Calculated properties

1. BaHgO₂ [R3̄m, #166]: HSE06 calculated lowest direct bandgap 3.99 eV
2. Ba₂SiSe₄ [Pnma, #62]: HSE06 calculated lowest direct bandgap 3.10 eV